## clean rutile GeO$_2$(110) slab, ordered monolayer of the sulfonic acid C8H18O3S (R-SO3H → RSO3* + H*, R = octyl, H* on a surface anion), 2.8 molecules per nm², 1 per cell
optB88-vdW on rev-vdW-DF2 geometries results
remark: not checked against measurements; sensitive to the slab's thickness
reaction energy per molecule (from the uncoated surface and the gas, negative if favourable): -3.26 eV

## clean rutile SnO$_2$(110) slab, ordered monolayer of the thiol C12H10S (R-SH → RS* + H*, R = biphenyl-4-yl, H* on a surface anion), 4.66 molecules per nm², 2 per cell
BEEF-vdW on rev-vdW-DF2 geometries results
remark: not checked against measurements; sensitive to the slab's thickness
reaction energy per molecule (from the uncoated surface and the gas, negative if favourable): -1.20 eV

## bare Ni(111), ordered monolayer of C6H6O (R-OH → RO* + ½ H2, R = phenyl), 3.85 molecules per nm², 2 per cell
BEEF-vdW on rev-vdW-DF2 geometries results
remark: not checked against measurements; a ring has leant over, and binds through its carbons
reaction energy per molecule (from the uncoated surface and the gas, negative if favourable): -0.37 eV

## bare Ta(110), ordered monolayer of the carboxylic acid C7HF5O2 (R-COOH → RCOO* + ½ H2, R = pentafluorophenyl), 3.72 molecules per nm², 2 per cell
rev-vdW-DF2 results
remark: not checked against measurements; a carboxylate has bent over, and binds through its carbon too
reaction energy per molecule (from the uncoated surface and the gas, negative if favourable): -3.79 eV
reaction energy per area (from the uncoated surface and the gas, negative if favourable): -14.1 eV/nm²

## bare wurtzite ZnO(10-10), ordered monolayer of the phosphonic acid C11H23O3P (R-PO(OH)2 → RPO3H* + H*, R = undec-10-enyl, H* on a surface anion), 2.98 molecules per nm², 1 per cell
BEEF-vdW on rev-vdW-DF2 geometries results
remark: not checked against measurements
reaction energy per molecule (from the uncoated surface and the gas, negative if favourable): -3.59 eV

## bare rutile TiO2(110), ordered monolayer of the phosphonic acid C11H23O3P (R-PO(OH)2 → RPO3H* + H*, R = undec-10-enyl, H* on a surface anion), 5.23 molecules per nm², 2 per cell
r2SCAN+rVV10 on rev-vdW-DF2 geometries results
remark: not checked against measurements; sensitive to the slab's thickness; not every molecule is bonded to the surface; protons moved, so the layer isn't quite the equation's product
reaction energy per molecule (from the uncoated surface and the gas, negative if favourable): -2.88 eV

## ZrO$_2$($\bar{1}$11) (monoclinic, clean surface), ordered monolayer of the phosphonic acid C6H6F9O3P (R-PO(OH)2 → RPO3H* + H*, R = 1H,1H,2H,2H-perfluorohexyl, H* on a surface anion), 2.25 molecules per nm², 1 per cell
BEEF-vdW on rev-vdW-DF2 geometries results
remark: not checked against measurements; protons moved, so the layer isn't quite the equation's product
reaction energy per molecule (from the uncoated surface and the gas, negative if favourable): -3.27 eV

## unmodified rhodium (111), ordered monolayer of the thiol C11H22S (R-SH → RS* + ½ H2, R = undec-10-enyl), 4.02 molecules per nm², 1 per cell
rev-vdW-DF2 results
remark: not checked against measurements
reaction energy per molecule (from the uncoated surface and the gas, negative if favourable): -2.83 eV
reaction energy per area (from the uncoated surface and the gas, negative if favourable): -11.4 eV/nm²
work function of the uncoated surface: 5.47 eV

## bare Pt(111), ordered monolayer of the alcohol C18H38O (R-OH → RO* + ½ H2, R = octadecyl), 5 molecules per nm², 1 per cell
r2SCAN+rVV10 on rev-vdW-DF2 geometries results
remark: not checked against measurements
reaction energy per molecule (from the uncoated surface and the gas, negative if favourable): -1.13 eV
work function of the uncoated surface: 5.84 eV

## bare Au(111), ordered monolayer of the sulfonic acid C8H18O3S (R-SO3H → RSO3* + ½ H2, R = octyl), 4.58 molecules per nm², 1 per cell
rev-vdW-DF2 results
remark: not checked against measurements; without the herringbone reconstruction
reaction energy per molecule (from the uncoated surface and the gas, negative if favourable): -0.73 eV
reaction energy per area (from the uncoated surface and the gas, negative if favourable): -3.4 eV/nm²
work function of the uncoated surface: 5.44 eV